DFT results

## rhombohedral Ag2NiO2 [R-3m, no. 166], N at the O position, 7.14% N substitution
PBEsol+DMFT results
highest long-lived on-site d-electron moment in the paramagnetic (PM) phase: 1.450 Bohr magnetons
instantaneous d-shell moment (maximum over sites): 1.658 Bohr magnetons

## InCrO2 [R-3m], (11-20) surface, 4.5 Å film
PBEsol+DMFT results
highest long-lived on-site d-electron moment in the paramagnetic (PM) phase: 2.931 Bohr magnetons
instantaneous d-shell moment (maximum over sites): 3.087 Bohr magnetons

## FeCo5 [R32]
PBEsol+DMFT results
highest long-lived on-site d-electron moment in the paramagnetic (PM) phase: 1.599 Bohr magnetons
instantaneous d-shell moment (maximum over sites): 2.311 Bohr magnetons

## tetragonal FePt3 [P4/mmm, no. 123]
PBEsol+DMFT results
highest long-lived on-site d-electron moment in the paramagnetic (PM) phase: 2.913 Bohr magnetons
instantaneous d-shell moment (maximum over sites): 3.053 Bohr magnetons

## rhombohedral CCrN4Ti4 [R3m, no. 160], Hf at the Ti position (site 2 of 4), 1 out of 16
PBEsol+DMFT results
highest long-lived on-site d-electron moment in the paramagnetic (PM) phase: 2.485 Bohr magnetons
instantaneous d-shell moment (maximum over sites): 2.807 Bohr magnetons

## D019 Co3Mo, Re at the Mo position, 16.7% Re substitution
PBEsol+DMFT results
highest long-lived on-site d-electron moment in the paramagnetic (PM) phase: 0.239 Bohr magnetons
instantaneous d-shell moment (maximum over sites): 1.765 Bohr magnetons

## TiMnIrGe [F-43m], (110) surface, 4.2 Å film
PBEsol+DMFT results
highest long-lived on-site d-electron moment in the paramagnetic (PM) phase: 2.470 Bohr magnetons
instantaneous d-shell moment (maximum over sites): 2.951 Bohr magnetons

## 3R-MoS2 [R3m, no. 160], Rh at the Mo position, 7.69% Rh substitution
PBEsol+DMFT results
highest long-lived on-site d-electron moment in the paramagnetic (PM) phase: 0.235 Bohr magnetons
instantaneous d-shell moment (maximum over sites): 1.745 Bohr magnetons

## chalcopyrite BCuS2, Ru at the Cu position, 1 out of 10
PBEsol+DMFT results
highest long-lived on-site d-electron moment in the paramagnetic (PM) phase: 0.769 Bohr magnetons
instantaneous d-shell moment (maximum over sites): 1.343 Bohr magnetons

## hexagonal HfPdSb [P-62m, no. 189]
PBEsol+DMFT results
highest long-lived on-site d-electron moment in the paramagnetic (PM) phase: 0.022 Bohr magnetons
instantaneous d-shell moment (maximum over sites): 0.706 Bohr magnetons
mass enhancement m*/m: 1.006

## tetragonal AuCo2Ni5 [I4/mmm, no. 139]
PBEsol+DMFT results
highest long-lived on-site d-electron moment in the paramagnetic (PM) phase: 1.531 Bohr magnetons
instantaneous d-shell moment (maximum over sites): 1.832 Bohr magnetons

## tetragonal Mo2V [I4/mmm, no. 139], neutral C interstitial, calculated in a cell of 27 atoms
PBEsol+DMFT results
highest long-lived on-site d-electron moment in the paramagnetic (PM) phase: 0.126 Bohr magnetons
instantaneous d-shell moment (maximum over sites): 1.825 Bohr magnetons

## cubic AuFe4Zr [F-43m, no. 216]
PBEsol+DMFT results
highest long-lived on-site d-electron moment in the paramagnetic (PM) phase: 1.608 Bohr magnetons
instantaneous d-shell moment (maximum over sites): 2.283 Bohr magnetons

## Co3Al2Si [P4/mmm], Sn substituting for Al, 1 in 8
PBEsol+DMFT results
highest long-lived on-site d-electron moment in the paramagnetic (PM) phase: 0.295 Bohr magnetons
instantaneous d-shell moment (maximum over sites): 1.329 Bohr magnetons

## tetragonal CrMnRh6 [P4/mmm, no. 123]
PBEsol+DMFT results
highest long-lived on-site d-electron moment in the paramagnetic (PM) phase: 3.432 Bohr magnetons
instantaneous d-shell moment (maximum over sites): 3.644 Bohr magnetons

## cubic MgO8Ti4 [F-43m, no. 216]
PBEsol+DMFT results
highest long-lived on-site d-electron moment in the paramagnetic (PM) phase: 0.192 Bohr magnetons
instantaneous d-shell moment (maximum over sites): 1.258 Bohr magnetons
mass enhancement m*/m: 1.402

## orthorhombic CoNi5PdSb [I2_12_12_1, no. 24]
PBEsol+DMFT results
highest long-lived on-site d-electron moment in the paramagnetic (PM) phase: 1.596 Bohr magnetons
instantaneous d-shell moment (maximum over sites): 1.867 Bohr magnetons

## B2 MnPd [Pm-3m], V substituting for Mn, 1 in 16
PBEsol+DMFT results
remark: not the ground state
highest long-lived on-site d-electron moment in the paramagnetic (PM) phase: 4.007 Bohr magnetons
instantaneous d-shell moment (maximum over sites): 4.081 Bohr magnetons

## hexagonal Al3CoSn2Zr3 [P-62m, no. 189], (10-10) slab, t_film = 18.1 Å
PBEsol+DMFT results
highest long-lived on-site d-electron moment in the paramagnetic (PM) phase: 0.418 Bohr magnetons
instantaneous d-shell moment (maximum over sites): 1.420 Bohr magnetons
mass enhancement m*/m: 1.188

## monoclinic Mn2MoSi [C2/m, no. 12]
PBEsol+DMFT results
highest long-lived on-site d-electron moment in the paramagnetic (PM) phase: 0.195 Bohr magnetons
instantaneous d-shell moment (maximum over sites): 1.876 Bohr magnetons
mass enhancement m*/m: 1.317

## tetragonal MnNi3 [I4/mmm, no. 139], (100) slab, t_film = 5.3 Å
PBEsol+DMFT results
highest long-lived on-site d-electron moment in the paramagnetic (PM) phase: 3.838 Bohr magnetons
instantaneous d-shell moment (maximum over sites): 3.932 Bohr magnetons

## monoclinic AgO2Pd [P2/m, no. 10], (001) slab, t_film = 8.4 Å
PBEsol+DMFT results
highest long-lived on-site d-electron moment in the paramagnetic (PM) phase: 0.503 Bohr magnetons
instantaneous d-shell moment (maximum over sites): 1.177 Bohr magnetons
mass enhancement m*/m: 1.655

## Fe2O7P2, (010) film, ≈12 Å thick, Fe → Sn substitution at the outermost Fe sites
PBEsol+DMFT results
highest long-lived on-site d-electron moment in the paramagnetic (PM) phase: 3.881 Bohr magnetons
instantaneous d-shell moment (maximum over sites): 3.896 Bohr magnetons

## monoclinic Mg4NiO5 [C2/m, no. 12], (100) slab, t_film = 12.8 Å
PBEsol+DMFT results
highest long-lived on-site d-electron moment in the paramagnetic (PM) phase: 1.888 Bohr magnetons
instantaneous d-shell moment (maximum over sites): 1.917 Bohr magnetons